La-Y-Al compound LaY3Al8 in P-4m2 / PET-OMAD-S (machine-learned potential) / formation enthalpy: -0.51 eV per atom
hafnium niobium sulfide (HfNb3S8) in P-3m1 / DFT (PBE) (remark: doubtful: it includes the strain energy of another functional's geometry) / formation enthalpy: -1.18 eV per atom
tungsten molybdenum oxide (W2MoO9) in Cmmm / DFT (PBEsol) / formation enthalpy: -2.11 eV per atom
YCBr in C2/m, sheet, 1 layer / PBE+D3(BJ) / formation enthalpy: -1.25 eV per atom